Simulation summary

Calculations on a single gas-phase pair of neutral Zr and I atoms (lowest electronic state found, spin-unrestricted) with scalar-relativistic CCSD(T) (remark: less sure, as one determinant describes the pair poorly; unlike r2SCAN's) yield a net number of unpaired spins (2.4 Å apart) of 1.
With r2SCAN + T-matrix and Boltzmann transport, we obtain for substitutional Au on the Si site in 3C-SiC (neutral, 3 unpaired electrons, 1e20 defects/cm³) (remark: this method missed its lab check; leaves out scattering by the defect's spin or reorientation) a reduction of the lattice thermal conductivity at 300 K of 66 % and an added thermal resistivity at 300 K of 3.8 m K/kW.
Calculations on an O atom (of a hydroxyl; neighbours Zn at 2.00 Å (which has 4 O), Zn at 2.17 Å (4 O), In at 2.33 Å (4 O); H at 0.977 Å; 0.98 Å from the defect) at interstitial H (charge -1; as a hydroxyl; nearest metals Zn at 2.4 Å, Zn at 2.5 Å, Zn at 2.6 Å, Zn at 2.6 Å and Zn at 2.7 Å) in In-Zn-O in the amorphous phase (In:Zn at. ratio 1:3) with r2SCAN ΔSCF (remark: a learned potential made the glass; it may ionize in a larger cell; metals trap two of the electrons, and in HSE06 such forms are almost never as stable as charge +1; without the cell's charged background, about 0.2 eV higher per unit of positive charge) yield a core-level O 1s binding-energy shift (relative to its element's mean in the defect-free film) of 0.85 eV.
Calculations on polar orthorhombic (Pca21) HfO2 with Sn on 6.25% of the cation sites ((001) film at -2% biaxial strain, one quasi-random Hf30Sn2O64 cell, single domain, axis 1 the long one and 3 along the polarization as counted from fluorite) with r2SCAN+rVV10 yield a clamped-ion piezoelectric constant e33 of 0.65 C/m², an internal-strain part of the piezoelectric constant e33 of -1.56 C/m² and a clamped-ion elastic constant C33 of 469 GPa.
Calculations on O migration by the interstitial mechanism in ScAl in Pm-3m with r2SCAN+rVV10 + harmonic transition-state theory on rescaled r2SCAN geometries and vibrations (remark: not checked against measurements) yield a log10 of the diffusivity in m²/s (100 °C) of -38.1, a log10 of the diffusivity in m²/s (400 °C) of -23.9, a log10 of the diffusivity in m²/s (800 °C) of -17.3, an activation energy of diffusion (Arrhenius slope at 400 °C) of 2.35 eV and a log10 of the diffusion prefactor D0 in m²/s (400 °C) of -6.3.
With harmonic transition-state theory on rev-vdW-DF2, we obtain for the c-C5* → CCCCC* step on the Rh (211) facet (ring-C5: a ring of bare carbon atoms) (remark: this method missed its lab check on barriers; the surface itself rearranges) a log10 of the forward rate constant in s⁻¹ (200 °C) of 8.5, a log10 of the forward rate constant in s⁻¹ (300 °C) of 9.3 and a log10 of the forward rate constant in s⁻¹ (400 °C) of 10.0.
Calculations on the reaction Ru(chd)(CO)3 → Ru(chd)(CO)2* + CO (Ru(chd)(CO)3 = tricarbonyl(1,3-cyclohexadiene)ruthenium) at a full inhibitor layer of acetic acid (bound by AcOH + NH2* → C2H3O2* + NH3; 4.3 per nm²), less one molecule per cell, on NH2/NH-terminated amorphous Si3N4 (4.3 NH2/nm², 4.3 NH/nm²) (1.16 nm² cell, gas at 10 Pa) with transition-state theory on rev-vdW-DF2//r2SCAN+rVV10 (remark: not checked against measurements; its edge-sharing tetrahedra may be unusually reactive; one patch of a glass that a learned potential made; the slab has a lower form; with estimated vibrations) yield a Arrhenius activation energy of desorption of the gaseous product (250 °C) of 0.18 eV and a log10 of the rate constant of desorption of the gaseous product in s⁻¹ (250 °C) of 12.3.
Calculations on the vacancy–H complex (Vac_In–H_i) in CuAu-I ordered GaInAs2 (an ordered alloy, in its lowest form at each charge) with DD-r2SCAN (remark: not checked against measurements) yield a lowest principal value of the elastic dipole (positive if it expands the crystal) (charge 0) of -17.9 eV, a middle principal value of the elastic dipole (positive if it expands the crystal) (charge 0) of -3.5 eV and a highest principal value of the elastic dipole (positive if it expands the crystal) (charge 0) of -2.2 eV.
With r2SCAN+rVV10, we obtain for benzene adsorbed on amorphous HfO2 with 6.7 OH per nm² (coverage 0.84 per nm², intact) (remark: one small patch, and a learned potential made the glass) a net Bader charge on the adsorbate of 0.02 e and a vacuum level shift on adsorption of -0.03 eV.
Calculations on the Al adatom on Al-terminated θ-CuAl2(001) (ideal cut, lowest-energy termination) with RPBE (remark: not checked against measurements) yield an effective formation energy (against the bulk, stoichiometric crystal at 300 °C) of 0.42 eV.
With B3LYP-D4/C-PCM with no outer waters, we obtain for the [HfCl(OH)(H2O)6]²⁺ complex in water (dodecahedral, singlet) a bond length from Hf to Cl of 2.512 Å, a bond length from Hf to hydroxide of 1.985 Å, a shortest bond length from Hf to water of 2.267 Å and a longest bond length from Hf to water of 2.365 Å.
With HSE06 band edges on the r2SCAN+rVV10 line-up, we obtain for a shorted capacitor of polar (Pca21) Hf0.5Zr0.5O2 (001) between Zr-ended ZrN(111) electrodes (8 cation planes thick, ordered alloy, rock-salt ZrN strained to fit the film, abrupt single-domain model, polarization counted from cubic fluorite) (remark: this method missed its lab check; the electrode is strained by up to 6.7%; a band edge is near the Fermi level in r2SCAN+rVV10, so carriers may spill into the film) an electron barrier (interface that the polarization points away from) of 1.29 eV, an electron barrier (interface that the polarization points toward) of 0.60 eV, a hole barrier (interface that the polarization points away from) of 4.45 eV and a hole barrier (interface that the polarization points toward) of 5.14 eV.
Calculations on W(CH2)(CH3)* dissociation into W(CH3)* and CH2* on W(110) with optB88-vdW//rev-vdW-DF2 (remark: this method puts whole depositions too far uphill) yield a reaction energy (each species adsorbed separately) of -0.04 eV.
With DFT (r2SCAN), we obtain for N at the coincidence interface between Ir(111) and bcc Ta(110) (one solute atom per 0.77 nm², matched at 6:5 surface cells, rotated by 19.5°, Ta strained by 0.8% and -1.3%) (remark: this method missed its lab check; an idealized interface, with no sites tried inside the Ta; the conductor would break within itself first) a Rice-Wang change in the work of separation per solute atom (negative if embrittling) (solute on the Ta fracture surface) of -1.19 eV and a change in the work of separation per area (solute on the Ta fracture surface) of -0.25 J/m².
Calculations on a surface Co atom (bonded to 9 Co, and to S of the adsorbate; level with the adsorbate-free surface's top heavy atom) beside reacted thiophene (rearranged) on clean (0001) surface of cobalt (coverage 1.19 per nm²) with r2SCAN+rVV10 (remark: other products may be lower) yield a shortest bond length Co-Co of 2.40 Å, a longest bond length Co-Co of 2.57 Å and a bond length Co-S (to the adsorbate) of 2.18 Å.
With HSE06 on r2SCAN geometries, we obtain for diamond-cubic Si (Fd-3m) with 3.12% of its atoms replaced by In (1.5×10²¹ cm⁻³) (periodic array of neutral dopants, at the undoped r2SCAN lattice, no spin-orbit coupling) (remark: not checked against measurements) a dopant scattering potential for holes (rms matrix element times cell volume, between states 0.82 Å⁻¹ apart and 0.32 eV from the band edge) of 160 eV Å³.
With a collision-limit estimate on ωB97M-V//PBE0-D3(BJ), we obtain for the gas-phase reaction MgCl(NHtBu) → MgCl + NHtBu (remark: not checked against measurements) a log10 of an upper bound on the high-pressure rate constant in s⁻¹ (200 °C) of -17.7, a log10 of an upper bound on the high-pressure rate constant in s⁻¹ (300 °C) of -11.3 and a log10 of an upper bound on the high-pressure rate constant in s⁻¹ (400 °C) of -6.9.
Calculations on the splitting of TaO(OH)2⁺ in vacuum into neutral TaO(OH) and the OH cation with ωB97M-V//ωB97X-D3(BJ) (remark: not checked against measurements; spin-contaminated) yield a dissociation energy at 0 K of 10.70 eV.
With ωB97M-V//ωB97X-D3(BJ), we obtain for the gas-phase dissociative electron attachment e⁻ + InMe(SiMe3) → InMe + SiMe3⁻ (remark: not checked against measurements) a thermochemical threshold energy at 0 K of 0.21 eV.
Calculations on an added O atom (bonded to 1 H at 0.97 Å, 1 Ga at 1.93 Å and 1 In at 2.45 Å; 2.9 Å into the In0.5Ga0.5As from the interface) at O on As's site with added H (charge +2; 3.0 Å into the In0.5Ga0.5As from the interface) in a stack of Al2O3 on In0.5Ga0.5As(001) with As termination with PBEsol ΔSCF on HSE06 geometries (remark: atoms' shifts narrowly missed their lab check; one small model of the interface; the alloy is an ordered stand-in; includes this model's interface dipole) yield a core-level O 1s binding-energy shift (relative to the mean line inside the amorphous Al2O3 without the defect) of -0.60 eV, an initial-state part of the O 1s shift (relative to the mean line inside the amorphous Al2O3 without the defect) of 0.47 eV and a final-state (screening) part of the O 1s shift (relative to the mean line inside the amorphous Al2O3 without the defect) of -1.07 eV.
Calculations on O interstitial in an electrode/dielectric/electrode stack of amorphous HfO2 between Ti3AlC(001) (1.8 Å from the electrode's outer plane at interface 2, 7.2×10¹³ per cm²) with DFT (r2SCAN) (remark: one site in one model; the oxide holds a little charge at the Fermi level; only its sign was checked against measurements) yield a shift of the electron barrier (positive if the effective work function rises) of 0.10 eV.
With r2SCAN-D4//ωB97X-D3(BJ), we obtain for the reaction AuI(g) → Au(g) + I(g) (remark: not checked against measurements; includes a large, rough spin-orbit shift) a bond dissociation energy at 0 K of 2.44 eV.
With PBEsol + transition-state theory with r2SCAN vibrations, we obtain for the Si adatom on Si/Ti-terminated FeB-type TiSi(001) (ideal cut, lowest-energy termination) (remark: the same calculation in r2SCAN missed its lab check on pure metals' adatoms; this ideal face wouldn't be stable in equilibrium) a log10 of the defect's own diffusion coefficient in cm²/s at 300 °C (across [010]) of -16.5.
Calculations on gaseous HfOF (name: fluorooxohafnium) with ωB97M-V//ωB97X-D3(BJ) yield a change in the cation's energy on relaxing from the neutral's geometry of -0.12 eV and a change in the anion's energy on relaxing from the neutral's geometry of -0.03 eV.